Calculated properties

With r2SCAN, we obtain for tetragonal TlLiO2 (space group I4_1/amd) a mass that the first step gives off as O2 of 3.9 %. Calculations on BiCdO2Br (space group P21/m) with HSE06 yield a theoretical least direct gap of 3.89 eV.